According to optB88-vdW//rev-vdW-DF2, CH3C(CH3)N* dissociating to CH3C(CH2)N* + H* on Al/Cu-terminated θ-CuAl2(101) (remark: not checked against measurements) has a ΔE_rxn (species adsorbed separately) of 0.34 eV.
At the RPBE//rev-vdW-DF2 level, HCHO* → HCO* + H* on EtCp-precovered Rh(111) (1.9 EtCp/nm²) (lateral cell area: 1.57 nm²) (remark: not checked against measurements) shows a ΔE_rxn (species adsorbed separately) of -0.55 eV.
According to r²SCAN+rVV10//rev-vdW-DF2, the decomposition Al(N(CH3)2)2(EtCp)(a) → Al(N(CH3)2)2(a) + EtCp(a) on the (100) facet of NiAl, Al-terminated (remark: this method puts whole depositions too far uphill; an adsorbate's ring lies on the surface, and has nearly left its metal) has a ΔE_rxn (species adsorbed separately) of -0.59 eV.
At the r²SCAN+rVV10//rev-vdW-DF2 level, the reaction BH3* → BH2* + H* on Mo(321) precovered with 10.8 F per nm² (1.11 nm² cell) (remark: not checked against measurements; the layer rearranges into a higher form than its reference, and a lower one may exist) shows a ΔE_rxn (species adsorbed separately) of -0.06 eV.
According to rev-vdW-DF2, the reaction SiH2Cl2* → SiHCl2* + H* on Si-terminated PtSi(011) (axes b < a < c) precovered with 3.8 CH3 per nm² (lateral cell area: 1.58 nm²) (remark: not checked against measurements) has a ΔE_rxn (species adsorbed separately) of -1.28 eV.
According to optB88-vdW//rev-vdW-DF2, the reaction PF* → F* + P* on Al-terminated Ni2Al3(10-11) (remark: not checked against measurements) has a ΔE_rxn (species adsorbed separately) of -2.42 eV.
According to r²SCAN+rVV10, the reaction Si-Si + HCl → Si-Cl + H-Si of one molecule with one Si-Si bond in non-crystalline SiOₓ of composition x = 1.5 (Si44O66 cell) (at one representative 2.37 Å bond, attacked Si coordinated to 3 O and 1 Si, leaving Si coordinated to 2 O and 2 Si at 99°, 109° and 117° to that bond) (remark: this method missed its lab check on reaction energies; the glass is a bond-switching model) has a reaction energy relative to the gas-phase molecule and the pristine glass (negative = exothermic) of -0.58 eV.
According to optB88-vdW//rev-vdW-DF2, CH3CH2C* → CH3CHC* + H* on Al/Cu-terminated η2-CuAl(001) (axes b < c < a) (remark: not checked against measurements) has a ΔE_rxn (species adsorbed separately) of 0.22 eV.
At the RPBE//rev-vdW-DF2 level, the reaction H2O* + O* → 2 OH* on Ru/Si-terminated CsCl-type RuSi(110) precovered with 14.4 Si per nm² (0.97 nm² cell) (remark: not checked against measurements; the surface itself rearranges; an adsorbed state may be short-lived) shows a ΔE_rxn (species adsorbed separately) of -0.56 eV.
At the r²SCAN+rVV10//rev-vdW-DF2 level, the dissociation of adsorbed CH3CH2OH into adsorbed CH2CH2OH and H on CO-precovered Ru(0001) (9.8 CO per nm²) (lateral cell area: 1.02 nm²) (remark: not checked against measurements) shows a ΔE_rxn (species adsorbed separately) of -0.08 eV.
According to RPBE//rev-vdW-DF2, SiH2I2* dissociation to SiH2I* + I* on the (112) face of Si-terminated tetragonal WSi2 carrying 9.6 CO per nm² (lateral cell area: 1.24 nm²) (remark: not checked against measurements; the surface itself rearranges; the layer rearranges into a lower form than its reference; an adsorbed state may be short-lived; the layer has a lower arrangement that the search missed; the search may have missed a lower arrangement of the layer; may include a further rebuilding of the surface; the layer is metastable) has a ΔE_rxn (species adsorbed separately) of -1.02 eV.
According to HSE06-D3(BJ)//r²SCAN+rVV10, the reaction O-H* + O-BF2* → (O)2BF* + HF (later ligand exchange; following O-H* + BF3 → O-BF2* + HF; the grafted B is bonded to one O and one OH of the surface) on amorphous SiO2 with a surface OH density of 4.1 nm⁻² (lateral cell size 1.45 nm²) (remark: not checked against measurements; one patch of a glass that a learned potential made) has a reaction energy to the separated products of 0.75 eV, a reaction energy at the most stable site found, to the separated products of 0.55 eV, a reaction energy to the bound products, pre-desorption of 0.51 eV and an energy of desorption of the volatile reaction product of 0.25 eV.
According to RPBE//r²SCAN+rVV10, the reaction GeH4(g) → GeH3* + H* (dissociative adsorption) at two neighbouring top atoms (bare Si and bare Si) on otherwise H-covered 4H-SiC(0001) (0.98 nm² cell) (remark: not checked against measurements; its electronic state is in doubt) has a reaction energy relative to the separated reactants, product at the best site found of -2.50 eV.
At the RPBE//rev-vdW-DF2 level, the reaction Al(CH3)3* → Al(CH3)2* + CH3* on Al/Ir-terminated IrAl(110) precovered with 9.8 F per nm² (1.02 nm² cell) (remark: this method puts whole depositions too far uphill; the surface itself rearranges; the layer rearranges into a higher form than its reference, and a lower one may exist; an adsorbed state may be short-lived; it may split as it lands; the layer has a lower arrangement that the search missed; the search may have missed a lower arrangement of the layer; may include a further rebuilding of the surface) shows a ΔE_rxn (species adsorbed separately) of -1.25 eV.
At the r²SCAN+rVV10 level, the reaction N-SiHCl2* + H → N-SiCl2* + H2 (hydrogen abstraction by a radical; following N-H* + SiHCl3 → N-SiHCl2* + HCl; the grafted Si is bonded to one NH of the surface) on β-Si3N4(0001) with respective NH2 and NH surface densities of 6.0 and 6.0 nm⁻² (lateral cell size 1.50 nm²) (remark: not checked against measurements) shows a ΔE_rxn (separated reactants → separated products) of -0.70 eV, a reaction energy from isolated reactants to adsorbed products (before desorption) of -0.75 eV and an energy of desorption of the volatile reaction product of 0.05 eV.
At the r²SCAN on r²SCAN+rVV10 geometries level, the reaction Si-O + CH3OH → Si-OCH3 + H-O of one molecule with one Si-O bond in Si30C10O55H30 model of organosilicate glass (SiCOH) with a methyl-to-silicon ratio of 1:3 (single 1.63 Å bond picked for low TS energy, attacked Si 4-fold coordinated by O, leaving O 2-fold coordinated by Si, bond angle at that O 126°) (remark: the same calculation in r2SCAN+rVV10 missed its lab check on reaction energies; the glass is a bond-switching model) shows a reaction energy relative to the gas-phase molecule and the pristine glass (negative = exothermic) of -0.05 eV.
At the RPBE//rev-vdW-DF2 level, the reaction SiI2N(CH3)2* → SiIN(CH3)2* + I* on Si-terminated ZrSi2(021) (axes c < a < b) (remark: not checked against measurements) shows a ΔE_rxn (species adsorbed separately) of -1.20 eV.
At the r²SCAN+rVV10//rev-vdW-DF2 level, MoI4* + SiI3* -> MoI3* + SiI4* on Si-terminated Mo5Si3 (110) (remark: this method puts whole depositions too far uphill) shows a ΔE_rxn (species adsorbed separately) of -2.00 eV.
At the optB88-vdW//rev-vdW-DF2 level, the surface step BH3* + Cl* → BH2* + HCl* on the (110) face of tungsten (remark: not checked against measurements) shows a ΔE_rxn (species adsorbed separately) of 2.13 eV.
At the rev-vdW-DF2//r²SCAN+rVV10 level, the reaction NH3(g) → NH2* + H* (dissociative adsorption) at the two atoms of one dimer (bare As and bare As) on clean (001) surface of GaAs in the c(4×4)β structure (middle dimer in its block, cell area 1.28 nm²) (remark: not checked against measurements; other bonds change too) shows a reaction energy from separated reactants to product of 1.53 eV.
At the RPBE//rev-vdW-DF2 level, the surface dissociation step PF3* + * → PF2* + F* on Co/Si-terminated CoSi2(110) (remark: not checked against measurements) shows a ΔE_rxn (species adsorbed separately) of 0.13 eV.
At the rev-vdW-DF2 level, the surface step Pt(CH3)2(CO)2* + O* → Pt(CH2)(CH3)(CO)2* + OH* on the (111) face of platinum (remark: this method puts whole depositions too far uphill; a bond is so stretched that an adsorbate may be little more than its pieces; a ligand is bound by another atom than usual) shows a ΔE_rxn (species adsorbed separately) of -0.28 eV.
According to r²SCAN+rVV10, the reaction O-H* + O-Ta(NMe2)4* → (O)2Ta(NMe2)3* + HNMe2 (later ligand exchange; following O-H* + Ta(NMe2)5 → O-Ta(NMe2)4* + HNMe2; the grafted Ta is bonded to one O of the surface) on hydroxylated α-phase Al2O3(0001) at 15.3 bridging OH per nm² (lateral cell size 1.37 nm²) (remark: not checked against measurements) has a reaction energy to the separated products of -0.47 eV, a reaction energy at the most stable site found, to the separated products of -0.66 eV, a reaction energy to the bound products, pre-desorption of -0.80 eV and an energy of desorption of the volatile reaction product of 0.33 eV.
According to optB88-vdW//rev-vdW-DF2, the reaction Ir(cyclo[CH2CHCHCHCHCH])(MeCp)* → Ir(MeCp)* + cyclo[CH2CHCHCHCHCH]* on Ir(100) (remark: this method puts whole depositions too far uphill; a bond is so stretched that an adsorbate may be little more than its pieces; an adsorbate's ring lies on the surface, and has nearly left its metal) has a ΔE_rxn (species adsorbed separately) of -1.00 eV.
According to RPBE//r²SCAN+rVV10, the etch step I(g) → I (on its neighbour Ge), with the surface's Ge-Ge parted (the first reaction of I• near the Ge-Ge back bond of (*Ge)GeI3; once the site has reacted with 2 HI) on Ge(111) whose top-layer Ge atoms each carry one H (A = 1.25 nm² per surface cell) (remark: not checked against measurements; its electronic state is in doubt; without the halogen atom's spin-orbit coupling) has a reaction energy relative to the separated reactants of -1.37 eV.
According to rev-vdW-DF2//r²SCAN+rVV10, the etch step (*Ge)(*Si)(*SiF)SiF + F(g) → Si-F-Si, with the radical bridging the two atoms whose bond has parted (F• breaking the Si-Si dimer bond; Ge in place of one of the site's Si neighbours) on Si(100)-(2×1) surface with every surface dimer terminated by one F per atom (A = 1.18 nm² per surface cell) (remark: not checked against measurements; its electronic state is in doubt) has a reaction energy relative to the separated reactants of -3.98 eV.
According to rev-vdW-DF2, Si3H8* → SiH3SiH2SiH2* + H* on I-precovered, Si-terminated tetragonal MoSi2(112) (5.6 I/nm²) (lateral cell area: 1.24 nm²) (remark: not checked against measurements; the surface itself rearranges; the layer rearranges into a higher form than its reference, and a lower one may exist; the search may have missed a lower arrangement of the layer) has a ΔE_rxn (species adsorbed separately) of 0.00 eV.
According to RPBE//rev-vdW-DF2, the reaction SiI* + H* → HI* + Si* on Si-terminated TaSi2(10-12) precovered with 7.9 Si per nm² (lateral cell area: 1.53 nm²) (remark: not checked against measurements; the surface itself rearranges) has a ΔE_rxn (species adsorbed separately) of 1.18 eV.
At the rev-vdW-DF2 on r²SCAN+rVV10 geometries level, the reaction B-N + CH3OH → B-OCH3 + H-N of one molecule with one B-N bond in H-containing amorphous SiBCN (8 at.% H, simulated as Si28B24N54C8H10) (reaction at one typical bond 1.51 Å long, with 2 N and 1 C around the attacked boron and 1 B and 2 Si around the outgoing nitrogen, whose remaining bonds lie 124° and 140° from the reacting bond) (remark: the same calculation in r2SCAN+rVV10 missed its lab check on reaction energies; the glass is a bond-switching model; this glass's gap and easiest reactions may be those of defects; the attacked bond doesn't fully break) shows a reaction energy relative to the gas-phase molecule and the pristine glass (negative = exothermic) of 0.19 eV.
According to r²SCAN+rVV10//rev-vdW-DF2, the surface dissociation step RuCl4* + * → RuCl3* + Cl* on Al/Ru-terminated RuAl(110) (remark: this method puts whole depositions too far uphill; may be bound too weakly, as this method favours another spin; the slab's lower magnetic state isn't used) has a ΔE_rxn (species adsorbed separately) of 0.30 eV.
According to optB88-vdW//rev-vdW-DF2, the reaction Ni(CH2CHCH2)* + H* → Ni* + CH3CHCH2* on Ni(111) (remark: this method puts whole depositions too far uphill) has a ΔE_rxn (species adsorbed separately) of 0.38 eV.
According to r²SCAN on r²SCAN+rVV10 geometries, the reaction La-O + H2O → La-OH + H-O of one molecule with one La-O bond in non-crystalline La2Hf2O7 (min. found across such bonds) (remark: the same calculation in r2SCAN+rVV10 missed its lab check on reaction energies; a learned potential made the glass; the search is unsure in glasses with a metal; the attacked bond doesn't fully break; the energy may include a settling of the glass) has a reaction energy relative to the gas-phase molecule and the pristine glass (negative = exothermic) of -1.55 eV.